Calculated properties

compound & space group & system & functional & remark & formation energy E$_f$ [eV] \\
\hline
KRbAgAlF6 & F-43m & neutral K vacancy, 40-atom cell, from the pure elements & PBEsol & - & 4.61 \\
SiGe & Pm & neutral point defect Ge$_{\mathrm{i}}$, Si-rich limit, 32-atom supercell & vdW-DF2 & doubtful: it includes the strain energy of another functional's geometry & 4.41 \\
rutile MgF$_2$ & P4$_2$/mnm & neutral point defect H$_{\mathrm{i}}$, F-rich limit, 24-atom supercell & SevenNet-l3i5 (machine-learned potential) & - & 3.68 \\
VMoN$_2$ & P6$_3$/mmc & neutral point defect Va$_{\mathrm{Mo}}$, relative to the pure elements, supercell of 32 atoms & LDA & - & 2.88 \\
HfSn$_2$Se$_6$ & C2/m & neutral point defect Se$_{\mathrm{i}}$, relative to the pure elements, supercell of 27 atoms & optB86b-vdW & doubtful: it includes the strain energy of another functional's geometry & 1.10 \\
NbO & Pm-3m & neutral point defect v$_{\mathrm{O}}$, O-rich limit, 24-atom supercell & PBEsol & - & 6.12 \\
open-framework Si (Si24) & Cmcm & neutral Si vacancy (site 3 of 3), 60-atom cell, from the pure elements & SCC-DFTB (tight binding) & - & 3.89 \\
ilmenite CdSnO$_3$ & - & neutral point defect v$_{\mathrm{Sn}}$, relative to the pure elements, supercell of 40 atoms & PBE & doubtful: it includes the strain energy of another functional's geometry & 10.63 \\
Sn$_2$SeTe & R-3m & neutral point defect Se$_{\mathrm{i}}$, relative to the pure elements, supercell of 28 atoms & PBEsol & doubtful & 1.63 \\
Hf$_2$S$_3$Se & - & neutral point defect v$_{\mathrm{S}}$ (site 1 of 3) in a sheet, relative to the pure elements, supercell of 36 atoms & MACE-MPA-0 (machine-learned potential) & - & 2.83 \\
Nb$_2$AsP & Cm & neutral point defect v$_{\mathrm{As}}$ (site 2 of 3), relative to the pure elements, supercell of 36 atoms & PET-MAD-S 1.6 (machine-learned potential) & - & 3.79 \\
fluorite-type NbH2 & Fm-3m & neutral H vacancy, 24-atom cell, Nb-rich & SevenNet-0 (machine-learned potential) & - & -0.18 \\